DFT results

Compound, System, Theory, Remark, Result
amorphous HfO2 film surface with an areal OH density of 6.7/nm², "reaction O-H* + Hf(MeCp)2Me2 → O-Hf(MeCp)2Me* + CH4 (Hf(MeCp)2Me2 = dimethylbis(methylcyclopentadienyl)hafnium) at a full inhibitor layer of aniline (bound by aniline + OH* → C6H6N* + H2O; 4.2 per nm²), less one molecule per cell,, surface cell area 1.19 nm²", optB88-vdW//r2SCAN+rVV10, "not checked against measurements; a surface atom is drawn up, over an unknown barrier; an unconfirmed saddle; one patch of a glass that a learned potential made", "E_TS relative to the separated reactants 0.98 eV; E_TS − E_IS, with the adsorbed state as initial state (IS) 2.03 eV; ΔE_TS, inhibited minus uninhibited surface, each at its best site 1.57 eV"
amorphous Si3N4 with surface densities of 4.3 NH2 and 4.3 NH per nm², "reaction Ru(PhEt)(Et-chd) → Ru(PhEt)* + Et-chd (Ru(PhEt)(Et-chd) = (1-ethyl-1,4-cyclohexadiene)(ethylbenzene)ruthenium) at a full inhibitor layer of acetylacetone (enol) (bound by Hacac + NH2* → C5H7O2* + NH3; 3.4 per nm²), surface cell area 1.16 nm²", r2SCAN+rVV10, "not checked against measurements; from a constrained structure, not a true saddle; its edge-sharing tetrahedra may be unusually reactive; one patch of a glass that a learned potential made; the slab has a lower form", "E_TS relative to the separated reactants 4.75 eV; ΔE_TS, inhibited minus uninhibited surface, each at its best site 3.67 eV"
a-WO3 with 4.1 OH/nm² (W native oxide model), "reaction [C4H9S]* + MoO2Cl2 → Cl* + [C4H9S]MoO2Cl at a full inhibitor layer of butanethiol (bound by BuSH + OH* → C4H9S* + H2O; 4.1 per nm²), surface cell area 1.46 nm²", r2SCAN+rVV10, "not checked against measurements; from a constrained structure, not a true saddle; one patch of a glass that a learned potential made", "E_TS relative to the separated reactants 0.78 eV; E_TS − E_IS, with the adsorbed state as initial state (IS) 1.58 eV"
bare cobalt(0001), "reaction MoO2Cl2 → MoO2Cl* + Cl* at a full inhibitor layer of acetic acid (bound by AcOH → C2H3O2* + ½ H2; 6.8 per nm²), less one molecule per cell,, surface cell area 1.47 nm²", rev-vdW-DF2//r2SCAN+rVV10, "not checked against measurements; the inhibitors move aside, over an unknown barrier", "E_TS relative to the separated reactants -1.07 eV; E_TS − E_IS, with the adsorbed state as initial state (IS) 0.16 eV; reaction energy from the separated reactants to the adsorbed products -1.32 eV"
methyl-terminated OSG (SiCOH) with Me/Si = 1.0 (Si22C22O33H66 cell), "reaction Si-CH3 + H2 → Si-H + CH4 of one molecule with one Si-CH3 bond, single site chosen for a low-energy transition state: bond length 1.86 Å, Si under attack with 2 O and 2 C neighbors, departing C with 3 H and 1 Si neighbors and angles to the bond of 110°, 111° and 112°", rev-vdW-DF2 on r2SCAN+rVV10 geometries, "barely checked against measurements; the glass is a bond-switching model; other bonds change too; probably about 0.2 eV too low, to judge by coupled cluster on molecules", saddle-point energy (isolated molecule + pristine glass taken as zero) 2.75 eV; barrier to reaction from the molecule's energetically most favourable state beside the bond 2.83 eV
amorphous Al2O3 film surface with an areal OH density of 7.2/nm², "reaction Mo(C6H6)2 → Mo(C6H6)* + C6H6 at a full inhibitor layer of (dimethylamino)trimethylsilane (bound by SiMe3(NMe2) + H* → SiC3H9* + C2H7N; 2.7 per nm²), less one molecule per cell,, surface cell area 1.11 nm²", optB88-vdW//r2SCAN+rVV10, "not checked against measurements; a structure isn't fully relaxed; from a constrained structure, not a true saddle; one patch of a glass that a learned potential made; the slab has a lower form; the true top may be higher", "E_TS relative to the separated reactants 0.27 eV; ΔE_TS, inhibited minus uninhibited surface, each at its best site -0.36 eV"
amorphous SiO2 film surface with an areal OH density of 4.1/nm², "reaction O-H* + Hf(MeCp)2Me(OMe) → O-Hf(MeCp)2(OMe)* + CH4 (Hf(MeCp)2Me(OMe) = methoxo(methyl)bis(methylcyclopentadienyl)hafnium) at a full inhibitor layer of bis(dimethylamino)dimethylsilane (bound by SiMe2(NMe2)2 + H* → SiC4H12N* + C2H7N; 2.1 per nm²), surface cell area 1.45 nm²", rev-vdW-DF2//r2SCAN+rVV10, not checked against measurements; one patch of a glass that a learned potential made; the slab has a lower form, "E_TS relative to the separated reactants 0.66 eV; E_TS − E_IS, with the adsorbed state as initial state (IS) 1.54 eV; ΔE_TS, inhibited minus uninhibited surface, each at its best site 1.38 eV; reaction energy from the separated reactants to the adsorbed products 0.07 eV; overall reaction energy, separated reactants to separated products -0.75 eV"
bare tungsten(110), "reaction Hf(NMe2)4 → Hf(NMe2)3* + NMe2* (Hf(NMe2)4 = tetrakis(dimethylamido)hafnium) at a full inhibitor layer of (diethylamino)trimethylsilane (bound by SiMe3(NEt2) → SiC7H18N* + ½ H2; 2.0 per nm²), surface cell area 1.48 nm²", rev-vdW-DF2//r2SCAN+rVV10, "not checked against measurements; an unconfirmed saddle; other bonds change too; the inhibitors move aside, over an unknown barrier", "E_TS relative to the separated reactants 1.52 eV; ΔE_TS, inhibited minus uninhibited surface, each at its best site 4.52 eV"
amorphous Ta2O5 film surface with an areal OH density of 4.7/nm², "reaction O-H* + Hf(NMe2)4 → O-Hf(NMe2)3* + HNMe2 (Hf(NMe2)4 = tetrakis(dimethylamido)hafnium) at a full inhibitor layer of (dimethylamino)trimethylsilane (bound by SiMe3(NMe2) + H* → SiC3H9* + C2H7N; 3.9 per nm²), surface cell area 1.27 nm²", HSE06-D3(BJ)//r2SCAN+rVV10, "not checked against measurements; from a constrained structure, not a true saddle; one patch of a glass that a learned potential made; the slab has a lower form", "E_TS relative to the separated reactants 4.72 eV; E_TS − E_IS, with the adsorbed state as initial state (IS) 5.49 eV"
bare NiAl(110) slab, "reaction HfCl4 → HfCl3* + Cl* at a full inhibitor layer of aniline (bound by aniline → C6H6N* + ½ H2; 4.3 per nm²), surface cell area 0.92 nm²", r2SCAN+rVV10, "not checked against measurements; the inhibitors move aside, over an unknown barrier; the top may be a constrained point on the way into the layer", "E_TS relative to the separated reactants 0.78 eV; E_TS − E_IS, with the adsorbed state as initial state (IS) 1.21 eV; ΔE_TS, inhibited minus uninhibited surface, each at its best site 1.95 eV"
bare molybdenum(110), "reaction [C5H14NSi]* + InMe3 → Me* + [C5H14NSi]InMe2* (InMe3 = trimethylindium) at a full inhibitor layer of (dimethylamino)trimethylsilane (bound by SiMe3(NMe2) → SiC5H14N* + ½ H2; 2.0 per nm²), surface cell area 1.54 nm²", rev-vdW-DF2//r2SCAN+rVV10, "not checked against measurements; from a constrained structure, not a true saddle", "E_TS relative to the separated reactants 0.41 eV; E_TS − E_IS, with the adsorbed state as initial state (IS) 0.76 eV"
fluorinated silica glass (SiOF) at 7 at.% F (simulated as Si36F8O68), "reaction Si-F + H2O → Si-OH + HF of one molecule with one Si-F bond, min. found across such bonds", PBE0-D3(BJ) on r2SCAN+rVV10 geometries, "barely checked against measurements; the glass is a bond-switching model; probably about 0.2 eV too low, to judge by coupled cluster on molecules", saddle-point energy (isolated molecule + pristine glass taken as zero) 0.78 eV
amorphous-like RuO2 layer on Ru(0001) with 3.8 surface OH per nm² (modelling Ru's native oxide), "reaction O-H* + Ru(tmm)(CO)3 → O-Ru(CO)3(tmm·H)* (Ru(tmm)(CO)3 = tricarbonyl(trimethylenemethane)ruthenium) at a full inhibitor layer of aniline (bound by aniline + OH* → C6H6N* + H2O; 3.8 per nm²), less one molecule per cell,, surface cell area 1.57 nm²", optB88-vdW//r2SCAN+rVV10, not checked against measurements; its electronic state is in doubt; one patch of a glass that a learned potential made, "E_TS relative to the separated reactants 0.33 eV; E_TS − E_IS, with the adsorbed state as initial state (IS) 1.47 eV; ΔE_TS, inhibited minus uninhibited surface, each at its best site 0.52 eV"
bare Ru(0001), "reaction [C2H3O2]* + Hf(MeCp)2Me(OMe) → Me* + [C2H3O2]Hf(MeCp)2(OMe)* (Hf(MeCp)2Me(OMe) = methoxo(methyl)bis(methylcyclopentadienyl)hafnium) at a full inhibitor layer of acetic acid (bound by AcOH → C2H3O2* + ½ H2; 7.6 per nm²), less one molecule per cell,, 1.57 nm² cell", optB88-vdW//r2SCAN+rVV10, not checked against measurements; a higher saddle may lie on the way; an unconfirmed saddle, "E_TS relative to the separated reactants 1.72 eV; E_TS − E_IS, with the adsorbed state as initial state (IS) 2.54 eV"
bare TiN(100) slab, "reaction Ru(EtCp)(dmpd) → Ru(dmpd)* + EtCp* (Ru(EtCp)(dmpd) = (2,4-dimethylpentadienyl)(ethylcyclopentadienyl)ruthenium) at a full inhibitor layer of acetylacetone (enol) (bound by Hacac → C5H7O2* + ½ H2; 3.4 per nm²), surface cell area 1.78 nm²", r2SCAN+rVV10, "not checked against measurements; a surface atom is drawn up, over an unknown barrier; from a constrained structure, not a true saddle; its electronic state is in doubt", "E_TS relative to the separated reactants 4.81 eV; E_TS − E_IS, with the adsorbed state as initial state (IS) 5.41 eV; ΔE_TS, inhibited minus uninhibited surface, each at its best site 4.54 eV"
bare Cu(111), "reaction [CH3S]* + Ru(EtCp)2 → EtCp* + [CH3S]Ru(EtCp) (Ru(EtCp)2 = bis(ethylcyclopentadienyl)ruthenium) at a full inhibitor layer of methanethiol (bound by MeSH → CH3S* + ½ H2; 6.1 per nm²), less one molecule per cell,, 1.48 nm² cell", optB88-vdW//r2SCAN+rVV10, "not checked against measurements; a lower path may exist; from a constrained structure, not a true saddle; the products lie above the transition state", E_TS relative to the separated reactants 1.79 eV